| compound | case | method | remark | result |
|---|---|---|---|---|
| elementary step NH3* ⟶ NH2* + H* on a Ru(0001) surface precovered with hexafluoroacetylacetonate at 1.3 nm⁻² | 1.59 nm² cell, hfac: hexafluoroacetylacetonate | rev-vdW-DF2 | - | N–H distance in the transition state, breaking bond 1.63 Å; imaginary frequency of the transition state (magnitude, rigid slab) 1092 1/cm; net charge on the adsorbate at the saddle point (Bader partitioning) -0.17 e; ZPE(TS) − ZPE(reactant state) -0.27 eV |
| LaF3 surface with (0001) orientation | reaction La* + 3 F* + 2 Hacnac(g) → La vacancy + LaF(acnac)2(g) + 2 HF(g) (acnac = 4-iminopent-2-en-2-olate) at a top La atom (originally bonded to 9 F), cell area 1.33 nm² | RPBE//r2SCAN+rVV10 | r2SCAN+rVV10 missed its lab check on which materials etch | overall reaction energy, normalised to the number of atoms removed 3.62 eV |
| β-trisilicon tetranitride | Al–Hf defect pair (Al_Si–Hf_Si), charge 0, spin 1/2, about Cs symmetry, nucleus: N with 3 Si at 1.75 to 1.77 Å, 2.83 Å from the atom with the most spin, mean of 2 alike | r2SCAN on HSE06 geometries | in a test radical the isotropic part was over 25% off the all-electron value | a_iso(¹⁴N) 9.86 MHz; dipolar hyperfine coupling T of ¹⁴N (A∥ = A_iso + 2T) 6.11 MHz |
| a shorted capacitor of polar (Pca21) Hf0.5Zr0.5O2 (001) between Ti-ended TiN(111) electrodes | 8 cation planes thick, ordered alloy, rock-salt TiN strained to fit the film, abrupt single-domain model, polarization counted from cubic fluorite, with Zr in place of all the outermost cations at its top interface, polarized away from the top interface | r2SCAN+rVV10 | not checked against measurements; the film became distorted at an interface | zero-field out-of-plane polarisation of the structure at the film centre, referenced to the cubic fluorite phase 49.0 μC/cm2; D-field in the middle of the film 47.4 μC/cm2; out-of-plane strain εzz in the middle of the film (vs. bulk at the same in-plane lattice constants) 0.2 %; bulk value of the average out-of-plane cation–anion polar shift 0.29 Å |
| Ge (germanium) | Si–Si defect pair (Si_Ge–Si_Ge), at the measured lattice, charge 0, D3d symmetry, local vibrational mode: the 2nd highest of 3, shared by the defect's Si and Si, 2-fold degenerate | DFT (r2SCAN) | - | fraction of the mode's kinetic energy on a Ge atom 2.42 Å from the defect's Si atom (3rd largest fraction among 4 such atoms) 0.03; squared amplitude of the normalized mass-weighted eigenvector on a Ge atom 2.42 Å from the defect Si, 4th largest of 4 such values 0.03 |
| SiO2 layer on the 4H-SiC(11-20) surface | O atom (bonded to 2 Si at 1.56 to 1.65 Å with an angle of 172°; 4.4 Å from the defect's centre; 4.6 Å into the amorphous SiO2 from the interface) at an O vacancy (charge -2; 2.0 Å into the amorphous SiO2 from the interface) in a stack | PBEsol ΔSCF on HSE06 geometries | atoms' shifts narrowly missed their lab check; one small model of the interface; its carriers may lie in a trap of the stack's own; the defect has rebonded away from its first site | final-state term in ΔEB(O 1s), taking the interior mean of the defect-free amorphous SiO2 as zero -0.07 eV |
| amorphous ternary oxide containing indium and zinc in a mole ratio of 5 to 1 | In atom (bonded to 5 O; to 6 O without the defect; 3.68 Å from the defect) at interstitial H (charge -1; as H on metal; nearest metals In at 1.9 Å, In at 2.0 Å, In at 2.9 Å, In at 3.1 Å and In at 3.3 Å) | DFT (r2SCAN) | not checked against measurements; a learned potential made the glass; usually not the lowest form at this charge; includes a lasting rearrangement of the glass; without the cell's charged background, about 0.2 eV higher per unit of positive charge; with the core hole its sign may differ | initial-state In 1s core-level binding energy shift relative to the In average in the defect-free film 0.35 eV; change in the atom's initial-state In 1s binding energy on introducing the defect 0.35 eV |
| gaseous VCl3(NHtBu) | name: (tert-butylamido)trichlorovanadium | ωB97M-V without VV10//ωB97X-D3(BJ) | - | electric dipole moment 4.29 D |